ωB97M-V//PBE0-D3(BJ) gives the gas-phase reaction InBr3(PMe3) → InBr3 + PMe3 (remark: this method missed its lab check) an enthalpy of bond dissociation at 298 K of 134.0 kJ/mol, a reaction Gibbs energy, Δ_rG, at T = 298 K and p = 1 bar of 88 kJ/mol, a reaction Gibbs energy, Δ_rG, at T = 500 K and p = 1 bar of 54 kJ/mol and a reaction Gibbs energy, Δ_rG, at T = 700 K and p = 1 bar of 20 kJ/mol.

r2SCAN gives the chlorine-on-oxygen substitutional defect in amorphous indium-gallium-zinc oxide (In:Ga:Zn molar ratio of 1:2:1) (averaged over sites, E_F = CBM, ½Cl₂ and ½O₂ references) (remark: a learned potential made the glass; not checked against measurements; some of its traps are shallow in r2SCAN, and may ionise in a larger cell) a formation energy of the defect in the -1 charge state of 3.02 eV.

PBEsol predicts that a perovskite-type SrTiO₃/BaTiO₃ superlattice with (110) interfaces (3 and 1 cation planes in turn, stress-free, space group Pm, pseudocubic axes a ≤ b, single domain at 0 K and fixed strain) (remark: the same calculation in r2SCAN+rVV10 missed its lab check; functionals disagree on how polar it is; seems to include a switch that may be irreversible; the cell is polar, so this may be a frozen ferroelectric's response; its symmetry isn't settled; omits the quantum motion that keeps real SrTiO3 non-polar) has an out-of-plane dielectric constant between fields of ±1 MV/cm of 346, an out-of-plane ΔP at E = 1 MV/cm of 30.54 μC/cm2 and a stored energy density at an out-of-plane field of 1 MV/cm of 4.54 J/cm³.

HSE06 + transition-state theory with a kT/h prefactor gives an O vacancy near the interface of amorphous Al2O3 on amorphous InGaZnO4 (2.0 Å into the amorphous Al2O3 from interface 2, total charge +2, reaction: H in the O vacancy + H on a nearby anion → the vacancy + H2) (remark: one path at one site in one model; may include a change elsewhere in the stack; the reactants have a lower arrangement; not checked against measurements) a log₁₀ of the forward reaction rate (s⁻¹) including zero-point energy at 125 °C of 10.0 and a log₁₀ of the forward reaction rate (s⁻¹) including zero-point energy at 400 °C of 11.4.

harmonic transition-state theory on rev-vdW-DF2 predicts that the reaction MoCp2* + H* → Mo(Cp)* + CpH* on Mo(111) (remark: this method missed its lab check on barriers; the saddle is only one stage's, and another may be higher; DFT didn't follow the whole path) has a log10 of the forward rate constant in site⁻¹ s⁻¹ at 200 °C and unit coverages of -1.8, a log10 of the forward rate constant in site⁻¹ s⁻¹ at 300 °C and unit coverages of 0.8, a log10 of the forward rate constant in site⁻¹ s⁻¹ at 400 °C and unit coverages of 2.6 and a log10 of the reverse rate constant in s⁻¹ at 300 °C, per site at unit coverages of 2.0.

HSE06 on r²SCAN geometries gives an O atom (bonded to 4 Zn; 3.67 Å from the defect) at an O vacancy (charge +2; the missing O was bonded to 1 Ga and 2 Zn; nearest metals Zn at 2.3 Å, Zn at 2.6 Å, Zn at 2.7 Å, Zn at 2.7 Å and Ga at 3.1 Å) in amorphous Ga-Zn oxide (Ga:Zn = 1:5) (remark: such values missed their lab check; a learned potential made the glass; includes a lasting rearrangement of the glass) a ¹⁷O C_Q of 2.26 MHz.

RPBE//r²SCAN+rVV10 gives the reaction BH3(g) → BH2* + H* (dissociative adsorption; BH2 goes to the Sn atom and H to the Ge atom) at the two atoms of one dimer (bare Ge and bare Sn) on 2×1-reconstructed Ge(001), otherwise H-terminated (slab model with a 2.56 nm² lateral cell) (remark: not checked against measurements) a ΔE_ads before reaction (negative if bound) of -0.77 eV and an E(product) − E(separated reactants) of -0.81 eV.

r²SCAN+rVV10 on rescaled r²SCAN geometries predicts that an oxygen interstitial in cubic intermetallic IrAl in #221 (in equilibrium with H₂O and H₂ at 1 bar each, compound phases excluded) (remark: not checked against measurements; the real crystal is probably full of vacancies, unlike this ideal one) has a log10 of the oxygen solubility (atoms per host atom) at 100 °C of -46.2, a log10 of the oxygen solubility (atoms per host atom) at 400 °C of -26.3 and a log10 of the oxygen solubility (atoms per host atom) at 800 °C of -17.0.

PBE0-D3(BJ)//ωB97X-D3(BJ) gives the gas-phase dissociative ionization e⁻ + SnMe2(iPr) → SnMe2⁺ + iPr + 2 e⁻ (remark: not checked against measurements) an E_th (thermochemical, 0 K) of 8.88 eV.

r2SCAN gives H interstitial in 4:2:3 (In:Ga:Zn) amorphous In-Ga-Zn oxide (charge state -1, H forms a hydroxyl on an O with two Zn neighbours (1.99, 2.06 Å) and one In (2.30 Å), nearest other O 2.12 Å from H) (remark: a learned potential made the glass; this method's wavenumbers just missed their lab check) a ν_O-H (harmonic) of 3538 1/cm, an O–H bond length of 0.976 Å and a net Bader charge of H of 0.61 e.

ωB97M-V//ωB97X-D3(BJ) gives gaseous TaCl(NMe2) (name: chloro(dimethylamido)tantalum) (remark: not checked against measurements; a ground state's spin is unsure) a vertical detachment energy (VDE) of the anion of 1.21 eV.

r²SCAN+rVV10 predicts that the reaction Si-O + HBr → Si-Br + H-O of one molecule with one Si-O bond in organosilica glass (SiCOH) with Si:CH3 = 3:2 (model composition Si₂₇C₁₈O₄₅H₅₄) (encounter complex before reaction at one typical 1.62 Å bond, first shell of attacked Si: 4 O, of departing O: 2 Si, angle at O 139°) (remark: the glass is a bond-switching model) has a Si(attacked)–O(leaving) distance of 1.62 Å, a distance between the attacked Si and the Br of the molecule of 5.82 Å, a d(Br_molecule–H_transferred) of 1.45 Å and a separation between the departing oxygen and the hydrogen being transferred of 4.96 Å.

r²SCAN+rVV10 predicts that single Mo atom on freestanding pristine monolayer 1T-SnS₂ (at its adsorption site) (remark: this method missed its lab check) has an absolute out-of-plane displacement from the sheet mid-plane of 2.29 Å.

r²SCAN on r²SCAN+rVV10 geometries gives an O atom (in OH; bonded to H, and to Ta of the surface; donating an H bond to O; one of 2 alike) of reacted H2O2 (split into 2 × OH (on Ta)) on clean c-TaN(100) with a distorted structure (coverage 0.65 × 10¹⁴ cm⁻²) (remark: the thin slab distorts; the surface is metastable, as it has a lower form; other products may be lower) a Q_Bader of O (ground state) of -1.25 e, a Bader charge on O in the core-hole state, including the charge of the hole of -0.80 e, a Bader electron gain ΔN of the adsorbate in response to core ionization (overestimates the transferred charge) of 0.46 and an initial-state O 1s CLS range over like atoms (max − min) of 0.29 eV.

scalar-relativistic r²SCAN predicts that an isolated pair of neutral Na and I atoms (lowest electronic state found, relative to the separate atoms) (remark: not checked against measurements) has a pair potential V(r) at r = 1.1 Å of 65.20 eV, a pair potential V(r) at r = 1.2 Å of 43.62 eV, a pair potential V(r) at r = 1.3 Å of 29.87 eV, a pair potential V(r) at r = 1.4 Å of 20.69 eV, a pair potential V(r) at r = 1.5 Å of 14.23 eV and a pair potential V(r) at r = 1.6 Å of 9.481 eV.

a mean-field microkinetic model on rev-vdW-DF2 (worse than guessing on published processes) gives thermal ALD of Al3Ti on Al-terminated Al3Ti(110) from Ti(N(CH3)2)3Cp, then Al(CH3)3, then H2 (doses: 10 Pa for 2 s then 100 Pa for 10 s then 100 Pa for 10 s, with 5 s purges) (remark: this model missed its lab check; the model has no sink for the precursor's carbon, so any that stays limits growth; saturation is unsure, as dense layers rebuild the surface; the cycles deposit an excess of the co-reactant's metal, with solid C favoured; the co-reactant alone keeps depositing its own metal) a net Al gain per ALD cycle at a substrate temperature of 400 °C of 3.2 atoms/nm² and a net Ti gain per ALD cycle at a substrate temperature of 400 °C of 0.00 atoms/nm².